Computed values

With r²SCAN + dilute-defect thermodynamics, we obtain for WAl5 [P6322, no. 182] (Al excess of 0.2 at.%) (remark: this method missed its lab check on diffusion in compounds) a Q_eff (Al vacancy, ∥ c, 300 °C), formation plus migration of 2.57 eV, an effective activation energy for diffusion along c via the Al antisite-vacancy pair at 300 °C (formation + migration) of 5.24 eV and an effective activation energy of Al interstitial diffusion along the c axis at 300 °C (formation + migration) of 4.69 eV.
With r²SCAN, we obtain for diffusion of the Al self-interstitial along the (211) twin boundary in θ-CuAl2 (remark: not checked against measurements; the defect's lowest form includes an antisite, and might come apart; may depend on the cell's width) a migration barrier along [01-1] of 1.19 eV, an E_m (in-plane, ⊥ [01-1]) of 1.23 eV, an excess migration barrier over bulk for the easiest direction of 0.30 eV and a migration barrier in the easiest direction minus the bulk's, plus the segregation energy of -0.44 eV.
With LAK on r²SCAN geometries, we obtain for an O atom (bonded to 2 Ga and 1 Zn; 2.74 Å from the defect) at an O vacancy (charge +2; the missing O was bonded to 2 In and 1 Ga; nearest metals Ga at 2.0 Å, In at 2.0 Å, In at 2.9 Å, In at 3.4 Å and Ga at 3.5 Å) in amorphous phase of In-Ga-Zn-O with 1:2:1 cation stoichiometry (remark: such values missed their lab check; a learned potential made the glass; includes a lasting rearrangement of the glass) a ¹⁷O quadrupolar coupling constant C_Q of 4.33 MHz.
With LAK on r²SCAN geometries, we obtain for an O atom (bonded to 2 In and 2 Ga; 3.30 Å from the defect) at an O vacancy (charge +2; the missing O was bonded to 2 In and 1 Zn; nearest metals Zn at 2.0 Å, In at 2.0 Å, In at 2.6 Å, Ga at 3.1 Å and Ga at 3.2 Å) in amorphous InGaZnO4 quenched at 270 K/ps (remark: such values missed their lab check; a learned potential made the glass) a ¹⁷O quadrupolar coupling constant C_Q of 3.22 MHz.
With PBE0-D3(BJ)//ωB97X-D3(BJ), we obtain for the gas-phase ion-pair dissociation e⁻ + RhH(PF3) → Rh(PF3)⁺ + H⁻ + e⁻ (remark: not checked against measurements) a thermodynamic threshold energy at 0 K of 9.80 eV.
Calculations on P42/nmc tetragonal ZrO2:(La,F), La on 3.12% of cation sites, F on 1.56% of anion sites (0 GPa, Zr31LaO63F quasirandom supercell, single configuration) with LDA (remark: not checked against measurements) yield a shortest axis of the pseudocubic unit cell of 5.052 Å, a length of the middle pseudocubic axis of 5.053 Å and a longest pseudocubic lattice parameter of 5.130 Å.
Calculations on aqueous Si–N bond cleavage in Si(NH2)F2-NH2 (Si3N4 cluster model) by H2O with the assistance of H3PO4 (associative pathway, 3 additional explicit waters, etchant concentration 1 mol/L) with ωB97M-V/SMD//B3LYP-D4 (remark: this method missed its lab check; in ωB97M-V/SMD it lies below a neighboring minimum, so is no barrier from that side) yield a G_rel of the 4th TS (H transfer, 25 °C, zero at separated reactants) of -84.5 kJ mol⁻¹.
With r²SCAN with HSE06 band edges, we obtain for a Nb atom occupying a Mg lattice site (Nb_Mg) in MgO (optimal growth conditions for doping, Nb at 0 eV and Mg at -1.46 eV on a chemical-potential scale where the pure elements are 0) (remark: not checked against measurements) a defect formation energy at the valence band maximum (q = +2) of -5.44 eV, a defect formation energy at the valence band maximum (q = +1) of -1.76 eV, a defect formation energy at the valence band maximum (q = 0) of 2.90 eV and a defect formation energy at mid-gap of 1.10 eV.
With HSE06 on r²SCAN+rVV10 geometries, we obtain for a free-standing (112) film of 6 cation layers cut from anatase (I41/amd) TiO2 (at -2% biaxial strain, bare) (remark: this method missed its lab check; the k-mesh can miss a band edge) an IE from the bulk valence band edge (two-face mean) of 8.91 eV.
With r²SCAN, we obtain for an O atom (bonded to 3 Ga; 2.63 Å from the defect) at an O vacancy holding one H (charge -1; as H on metal; the missing O was bonded to 3 Ga; nearest metals Ga at 1.6 Å, In at 1.8 Å, Ga at 2.1 Å, Ga at 3.1 Å and Ga at 3.4 Å) in amorphous indium gallium oxide with an atomic In:Ga ratio of 1:5 (remark: such values missed their lab check; a learned potential made the glass; metals trap two of the electrons, and in HSE06 such forms are almost never as stable as charge +1) a ¹⁷O quadrupolar coupling constant C_Q of 5.88 MHz and a quadrupolar asymmetry of 0.43.
With HSE06 on r²SCAN geometries (VASP), we obtain for N substituting for Sb at an intrinsic stacking fault (ISF) on (111) in InSb [F-43m, no. 216] (charge q = 0, vs. the same site in the bulk crystal) (remark: not checked against measurements; the reference site may not be converged) a site energy at 0.5 Å from the fault center toward the anion face (hexagonal stacking) of 0.004 eV and a relative energy of the site with local hexagonal stacking 3.3 Å from the fault midplane on the cation-face side of 0.010 eV.
Calculations on breakdown of Co(CO)3(NO) already adsorbed on cobalt (0001) into Co(CO)2(NO)* and CO* with rev-vdW-DF2 (remark: this method puts whole depositions too far uphill; a ligand is bound by another atom than usual) yield an energy change of the surface reaction, each species adsorbed on its own of -0.10 eV.
With r²SCAN, we obtain for the 12 O atoms (those within 4 Å of the defect) at an O vacancy holding one H (charge -1; as H on metal; the missing O was bonded to 1 Ga and 2 Zn; nearest metals Zn at 1.8 Å, Zn at 2.1 Å, Zn at 2.7 Å, Zn at 2.7 Å and Ga at 2.9 Å) in amorphous gallium zinc oxide with an atomic Ga:Zn ratio of 1:5 (remark: not checked against measurements; a learned potential made the glass; metals trap two of the electrons, and in HSE06 such forms are almost never as stable as charge +1; without the cell's charged background, about 0.2 eV higher per unit of positive charge) an initial-state contribution to the mean oxygen 1s binding-energy shift from the same atoms in the absence of the defect of -0.04 eV.
Calculations on a substitutional Mo atom in the top layer of Ru(0001) with r²SCAN+rVV10 on rescaled rev-vdW-DF2 geometries (remark: the same calculation in rev-vdW-DF2 missed its lab check on pure metals) yield an E_sub (Mo replacing Ru, solid Mo and Ru as references) of -0.31 eV and a segregation energy E_seg with respect to the same type of site at a depth of 4.2 Å (negative if this site is favoured) of -0.11 eV.
Calculations on Cu at the coherent twin boundary of a Σ3 (111)[1-10] symmetric tilt bicrystal of fcc Rh (1.33 solutes per nm² of boundary) with GGA-PBEsol (remark: the same calculation in r2SCAN missed its lab check) yield a minimum segregation energy over all sites, relative to the most stable bulk Rh site (negative if bound) of -0.11 eV.
Calculations on F migration by the interstitial mechanism in IrO2 [P42/mnm] with PBEsol on rescaled r²SCAN geometries (remark: not checked against measurements) yield an E_m along [001] (no ZPE) of 0.32 eV and a diffusion barrier along [001] with r2SCAN zero-point correction of 0.29 eV.
With r²SCAN, we obtain for interstitial C at the asymmetric 52.2° grain boundary (3 -4 0)/(2 -11 10) (Σ75) in bcc Mo (site ranked 26 of 140 from the most stable by a learned potential, 0.67 solute atoms per nm²) a shortest C–Mo interatomic distance of 2.02 Å, a net Bader charge of the C solute atom of -1.57 e and an atomic volume of the C solute (Voronoi) of 9.8 Å^3.
With RPBE//rev-vdW-DF2, we obtain for the fragmentation of adsorbed Al(CH3)F into AlF and CH3 adspecies on Al-terminated RuAl(100) (remark: this method puts whole depositions too far uphill) an energy change of the surface reaction, each species adsorbed on its own of 0.41 eV.
Calculations on Ga(NMe2)3 adsorbed on hydroxylated β-Ga2O3(010), with 5.8 terminal OH and 5.8 bridging OH per nm² (molecularly adsorbed at 0.73 per nm²) with HSE06-D3//r²SCAN+rVV10 (remark: not checked against measurements; counts from the monomer, though the vapour can be largely dimers; at best metastable, as a reacted form is lower in r2SCAN+rVV10) yield an adsorbate binding energy E_b (more negative = stronger binding) of -1.87 eV.
Calculations on a lone H2S molecule on substrate-free graphene with a C6 ring vacancy whose 6 perimeter carbon sites are occupied by nitrogen (saddle-point configuration for penetration) with r²SCAN+rVV10 (remark: the molecule can also react with the sheet) yield a ν_harm of the permeant's 7th highest vibration with the membrane immobilised of 167 cm⁻¹, a ν_harm of the permeant's 8th highest vibration with the membrane immobilised of 120 cm⁻¹ and an imaginary frequency ν_i of the reaction-coordinate mode (fixed membrane) of 187 cm⁻¹.
With r²SCAN+rVV10, we obtain for Ru_4/hydroxylated α-Al2O3(0001) with 15.3 μ-OH per nm² (lowest-energy geometry found, no chemical reaction with the support) (remark: this method missed its lab check; rests on an intact structure that is metastable against reacting with the surface) an E_b/n relative to isolated adatoms (positive = attractive) of 2.13 eV and an E_(N−1) + E_1 − E_N (adsorbed clusters and isolated adatom) of 3.03 eV.
Calculations on the gas-phase reaction GaCl3(NMe3) → GaCl3 + NMe3 with ωB97M(2)//PBE0-D3(BJ) (remark: this method missed its lab check) yield a bond dissociation enthalpy, ΔH_298 of 166.1 kJ mol⁻¹.
With B2GP-PLYP-D3(BJ)//ωB97X-D3(BJ), we obtain for the gas-phase dissociation CdMe → Cd + CH3 (remark: not checked against measurements) a ΔE_diss(0 K) of 0.35 eV.
With ωB97X-D3(BJ), we obtain for gaseous SiH2FI⁻ (doublet, anion of: fluoroiodosilane) a Hirshfeld atomic charge of Si of 0.07 e, a Hirshfeld (stockholder) charge of each H atom of -0.12 e, a Hirshfeld atomic charge of F of -0.30 e, a Hirshfeld atomic charge of I of -0.54 e, a Si Hirshfeld spin population of 0.63 and an unpaired spin population on each hydrogen from Hirshfeld analysis of 0.03.
Calculations on an O atom (bonded to 2 Ga and 1 Zn; 3.62 Å from the defect) at an O vacancy holding two H (charge +2; as one H on metal and a hydroxyl; the missing O was bonded to 2 Ga and 1 Zn; nearest metals Ga at 1.9 Å, Ga at 2.0 Å, Zn at 2.9 Å, Ga at 3.3 Å and Ga at 3.3 Å) in amorphous phase of In-Ga-Zn-O with 1:3:2 cation stoichiometry with r²SCAN (remark: such values missed their lab check; a learned potential made the glass) yield a ¹⁷O quadrupolar coupling constant C_Q of 5.91 MHz and a quadrupolar asymmetry of 0.38.
Calculations on Si3H8 on a ScSi(010) surface terminated by both Sc and Si atoms (indexed with c < a < b) with RPBE//rev-vdW-DF2 (remark: the same calculation in rev-vdW-DF2 missed its lab check; some starts fell apart, so it may be short-lived) yield an adsorption energy ΔE_ads (exothermic negative) of -0.95 eV and a ΔE_f [SiH4(g)/H2(g) reference] of -0.75 eV.
With r²SCAN, we obtain for wurtzite-type Al0.75Sc0.25N with calcium substituted on 4.17% and zirconium on 4.17% of the cation sites (fully relaxed, single Al32Sc12Zr2Ca2N48 SQS, single domain) (remark: not checked against measurements) a piezoelectric modulus e33 of 2.23 C/m², a piezoelectric modulus e31 of -0.69 C/m², a piezoelectric modulus e15 of -0.29 C/m² and an e31,f of -1.92 C/m².
Calculations on CH2 adsorbate on the (101) surface of α-cristobalite SiO2 with a single silanol coverage of 4.9 per nm² (coverage 0.61 per nm², reacted: CH3 (with H from the surface, on O)) with rev-vdW-DF2//r²SCAN+rVV10 (remark: the same calculation in r2SCAN+rVV10 missed its lab check; other products may be lower) yield a reactive chemisorption energy, gas-phase reference (negative = exothermic) of -4.01 eV.
Calculations on D022 HfGa3 [I4/mmm] (r2SCAN structure) with LAK + Boltzmann transport with a constant mean free path (remark: the same calculation in r2SCAN missed its lab check; the mean Hall coefficient's sign depends on the scattering that is assumed) yield an ordinary Hall effect (OHE) coefficient in a weak a-axis magnetic field at 295 K (negative for electrons) of 2.32 ×10⁻¹⁰ m³/C, a normal Hall coefficient at 295 K in a weak magnetic field parallel to c (negative for n-type conduction) of 2.41 ×10⁻¹⁰ m³/C and a low-field ordinary Hall constant at 295 K, averaged over field directions (positive if hole-like) of 2.35 ×10⁻¹⁰ m³/C.
Calculations on Ge on Si's site in CoSi2 [Fm-3m] with PBEsol + defect scattering theory (remark: not checked against measurements) yield a dρ_0/dc (c → 0) of 0.158 μΩ cm per at.%.
With r²SCAN+rVV10, we obtain for the reaction Si-H* + HfCl4 → Si-Cl* + HfHCl3 on 2×1-reconstructed Si(100) with both atoms of each dimer terminated by one H apiece (slab cell with a surface area of 1.18 nm²) an interatomic distance across the newly formed Si–Cl bond in the relaxed product of 2.08 Å.
Calculations on the gas-phase dissociation MoMeCl4 → MoCl4 + CH3 with r²SCAN-D4//ωB97X-D3(BJ) (remark: not checked against measurements) yield a ΔE_diss(0 K) of 0.95 eV.